Crystal  Space group  Functional  Remark  Heat of formation [eV/atom]
SrZn4Si3  P4/mmm  AM05  doubtful: it includes the strain energy of another functional's geometry  -0.2
MgTiAgIn  P4mm  PBEsol  -  -0.1
Zr4PtCu  I422  HSE06  doubtful: it includes the strain energy of another functional's geometry  -0.5
Pt2Si3  P6_3/mmc  HSE06  -  -0.6
VTa4HfC6  P-3m1  MS-PBEl  -  -0.6
Zr3Pt3Ge2C  I-4m2  PBEsol  -  -0.5
ScAu2Al  Fm-3m  RPA@r2SCAN  -  -0.7
VMo3  Fm-3m  PBEsol+SOC  -  -0.1